Crystal & Space group & System & Method & Remark & Result \\
\hline
IrAl & Pm-3m & randomly placed Al atoms on Ir sites, 2.8 per 100 lattice sites, or 6% of the Ir sites & GGA-PBEsol & - & atomic RMSD from ideal lattice sites 0.04 Å; largest principal strain against the perfect crystal at equal volume (in any cell, uncertain by up to 2 points) 0.3 % \\
Ir & Fm-3m & randomly placed Al atoms on Ir sites, 12.0 per 100 lattice sites & GGA-PBEsol & - & atomic RMSD from ideal lattice sites 0.04 Å; largest principal strain against the perfect crystal at equal volume (in any cell, uncertain by up to 2 points) 0.2 % \\
Cu & Fm-3m & randomly placed interstitial H atoms, 12.0 per 100 lattice sites & GGA-PBEsol & - & atomic RMSD from ideal lattice sites 0.04 Å; largest principal strain against the perfect crystal at equal volume (in any cell, uncertain by up to 2 points) 0.5 %; average number of Cu neighbors per interstitial atom 6 \\
Al2 Ti1 & Cmmm & disorder due to antisite defects, chemical long-range order 0.74 on a scale from 0 for random to 1 for ordered & GGA-PBEsol & - & atomic RMSD from ideal lattice sites 0.08 Å; largest principal strain against the perfect crystal at equal volume (in any cell, uncertain by up to 2 points) 0.9 % \\
N1 Ta1 & Fm$\bar{3}$m & randomly distributed substitutional C on N sites, 12.0 defects per 100 lattice sites, i.e. 24% of the N sublattice & GGA-PBEsol & the perfect host distorts too; part may come from the host's own distortion & atomic RMSD from ideal lattice sites 0.11 Å; largest principal strain against the perfect crystal at equal volume (in any cell, uncertain by up to 2 points) 1.5 % \\
Ni2 Si1 & Pnma & randomly distributed O interstitials, 3.1 defects per 100 lattice sites & GGA-PBEsol & - & atomic RMSD from ideal lattice sites 0.13 Å; largest principal strain against the perfect crystal at equal volume (in any cell, uncertain by up to 2 points) 1.4 %; average number of Si neighbors per interstitial atom 2; average number of Ni neighbors per interstitial atom 3.3 \\
Pt2Al3 & P-3m1 & randomly placed Pt atoms on Al sites, 6.0 per 100 lattice sites, or 10% of the Al sites & GGA-PBEsol & - & atomic RMSD from ideal lattice sites 0.18 Å; largest principal strain against the perfect crystal at equal volume (in any cell, uncertain by up to 2 points) 0.8 % \\
N1 W2 & I4$_{1}$/amd & randomly distributed substitutional Al on W sites, 6.2 defects per 100 lattice sites, i.e. 9% of the W sublattice & GGA-PBEsol & - & atomic RMSD from ideal lattice sites 0.06 Å; largest principal strain against the perfect crystal at equal volume (in any cell, uncertain by up to 2 points) 1.0 % \\